DFT results

| Compound | Symmetry | System | Method | Specific surface energy [J m⁻²] |
|---|---|---|---|---|
| orthorhombic Mg2CdZn2Se5(110) slab | #36 | - | r2SCAN+rVV10 | 0.5 |
| rhombohedral Ta4C3(10-14) slab | #160 | - | r2SCAN | 2.8 |
| monoclinic Ag2HgGeTeSe3(001) slab | #8 | - | r2SCAN | 0.2 |
| tetragonal In4GeSb2Te(101) slab | #121 | - | r2SCAN | 0.5 |
| monoclinic Ag2HgSiTeSe3(001) slab | #8 | - | r2SCAN+rVV10 | 0.4 |
| orthorhombic ScCrO3(001) slab | #62 | - | r2SCAN | 1.9 |
| rhombohedral Cr2O3(0001) slab | #167 | - | r2SCAN+U | 1.9 |
| orthorhombic Ni2Pd(110) slab | #71 | - | r2SCAN | 1.7 |
| tetragonal LaOF(001) slab | #129 | - | r2SCAN | 0.9 |
| Ti3Mo3B4 | Amm2 | (031) surface | r2SCAN | 3.3 |
| trigonal LaMg2P2(0001) slab | #164 | - | PBEsol | 0.8 |
| SrRh2B2 | Fddd | (101) surface | r2SCAN | 1.4 |
| tetragonal MgHgGe2P4(110) slab | #82 | - | r2SCAN+rVV10 | 0.9 |
| tetragonal KBa2LaF8(110) slab | #139 | - | r2SCAN | 0.5 |
| hexagonal Nb2Co3Ga(0001) slab | #194 | - | r2SCAN | 2.4 |
| monoclinic Cu2HgSnSe2S2(100) slab | #5 | - | r2SCAN | 0.3 |
| Tb7Cu3Te12 | P31m | (11-24) surface | r2SCAN | 0.4 |
| ZnSnAsP | I212121 | (011) surface | r2SCAN | 0.7 |
| tetragonal Dy2Hg3(110) slab | #139 | - | r2SCAN | 0.8 |
| rhombohedral La2MgNi9(01-12) slab | #160 | - | r2SCAN | 1.6 |
| calcite LuBO3(10-14) slab | #167 | - | r2SCAN | 1.0 |
| NdPd3Se4 | Pm-3n | (111) surface | r2SCAN | 0.7 |
| monoclinic TiW3P4(10-1) slab | #6 | - | r2SCAN | 1.6 |
| cubic Rb2Te(331) slab | - | - | r2SCAN | 0.2 |